Calculated properties

Q: What does phonons at Γ and the response to a field (r2SCAN+rVV10) give for Li2SnS3 [No. 15]?
A: The low-frequency dielectric constant used as input to AMSET is 19.6 and the effective polar phonon energy is 43 meV.

Task: estimate the phonons at Γ and the response to a field (r2SCAN) result for Mg4Se3S [No. 160].
Answer: low-frequency dielectric constant used as input to AMSET 6.6 and effective polar phonon energy 45 meV

Task: estimate the phonons at Γ and the response to a field (r2SCAN) result for Ba2ZnAs2 [No. 72].
Answer: low-frequency dielectric constant used as input to AMSET 20.5 and effective polar phonon energy 20 meV

Task: estimate the phonons at Γ and the response to a field (r2SCAN) result for Mg2Te3O8 [No. 15].
Answer: low-frequency dielectric constant used as input to AMSET 14.9 and effective polar phonon energy 57 meV

Q: What does phonons at Γ and the response to a field (r2SCAN+rVV10) give for Cu2CdGeTe2S2 [C2] (temperature: 600, bands: hse06, carriers: holes, doping: 19)?
A: The low-frequency dielectric constant used as input to AMSET is 13.8 and the effective polar phonon energy is 24 meV.

Q: What does phonons at Γ and the response to a field (r2SCAN+rVV10) give for Cs3NaS2 [No. 11] (temperature: 600, bands: hse06, carriers: electrons, doping: 19)?
A: The low-frequency dielectric constant used as input to AMSET is 9.1 and the effective polar phonon energy is 24 meV.

Q: What does phonons at Γ and the response to a field (r2SCAN) give for hexagonal lithium peroxide [No. 194]?
A: The low-frequency dielectric constant used as input to AMSET is 8.6 and the effective polar phonon energy is 71 meV.

Task: estimate the phonons at Γ and the response to a field (r2SCAN) result for CuBeGaSe3 [No. 20] (temperature: 600, bands: hse06, carriers: electrons, doping: 19).
Answer: low-frequency dielectric constant used as input to AMSET 10.0 and effective polar phonon energy 38 meV